| Formula | Case | Method | Remark | ¹⁷O quadrupolar coupling constant C_Q [MHz] |
|---|---|---|---|---|
| amorphous indium gallium oxide with an atomic In:Ga ratio of 2:1 | O atom (bonded to 3 In and 1 Ga at 2.10 to 2.22 Å), no defects, quench #5 | LAK on r²SCAN geometries | such values missed their lab check; a learned potential made the glass | -2.16 |